Calculations on the (100) surface of SnPtO4 [Cmmm] (9.8 Å film) with BEEF-vdW yield a specific surface energy of 1.37 J m⁻².

Calculations on monoclinic NbWMo (100) [#12] (7.8 Å film) with DFT-HSE06 (remark: doubtful: it includes the strain energy of another functional's geometry) yield a specific surface energy of 3.49 J m⁻².

Calculations on monoclinic La4RhIn (001) [#15] (8.4 Å film) with DFT-r2SCAN yield a specific surface energy of 0.87 J m⁻².

Calculations on tetragonal CaPd4Ge2 (001) [#136] (9.6 Å film) with PET-OMat-S (machine-learned potential) yield a specific surface energy of 1.18 J m⁻².

With DFT-r2SCAN, we obtain for orthorhombic Sc5ZrRu6 (001) [#71] (20.2 Å film) a specific surface energy of 2.03 J m⁻².

Calculations on the (100) surface of CaFeNiSi2 [I-4m2] (9.7 Å film) with DFT-r2SCAN (remark: doubtful) yield a specific surface energy of 1.55 J m⁻².

With DFT-PBEsol, we obtain for μ-phase Ta7Ni6 (10-11) (12.5 Å film) a specific surface energy of 3.08 J m⁻².

With DFT-HSE06, we obtain for the (100) surface of BaAg2SnS2Se2 [C2] (12.3 Å film) a specific surface energy of 0.22 J m⁻².